CdHgZn$_2$S$_3$Se (space group Cm, no. 8); r2SCAN+D4 (remark: doubtful: it includes the strain energy of another functional's geometry); mixing energy relative to Hg$_2$Zn$_2$S$_3$Se and Cd$_2$Zn$_2$S$_3$Se in the Cm structure -2.039 meV per atom